When atomic O adsorbed on Rh(111) precovered with 3.0 PF3 per nm² (1.01 nm² cell) is calculated with rev-vdW-DF2, the smallest bond length between O of the adsorbate and Rh of the surface is 1.98 Å.